Calculated properties

Formula  System  Theory  Remark  Result
baddeleyite-type HfO$_2$  nearest-neighbor Cu$_{\mathrm{i}}$–Ba$_{\mathrm{Hf}}$ pair, charge 0, spin 1/2, about C1 symmetry, nucleus: O with 1 Cu at 1.90 Å, 2 Hf at 2.02 to 2.13 Å and 1 Ba at 2.46 Å, 1.9 Å from the atom with the most spin  r2SCAN on HSE06 geometries  -  quadrupole coupling eQVzz/h of ¹⁷O -4.57 MHz; net spin on the atom (in its Voronoi cell) 0.100 electrons
corundum (Al$_2$O$_3$)  nearest-neighbor Mg$_{\mathrm{Al}}$–Ga$_{\mathrm{Al}}$ pair, charge +1, spin 1, about C1 symmetry, nucleus: O with 4 Al at 1.88 to 2.05 Å, 7.2 Å from the atom with the most spin  r2SCAN on HSE06 geometries  the sign means little, as η is near 1  quadrupole coupling eQVzz/h of ¹⁷O -1.44 MHz